| crystal | space group | functional | result |
|---|---|---|---|
| C12H8Cl2N4Ni | P2_1/c | r2SCAN+rVV10 | other spins edge below the valence band top 0.37 eV; other spins edge above the conduction band bottom 0.01 eV |
| Ni12GaGe3 | P4/mmm | r2SCAN | mean Bader basin volume (Ni) 10.7 Å³; mean Bader basin volume (Ga) 10.9 Å³; mean Bader basin volume (Ge) 12.3 Å³ |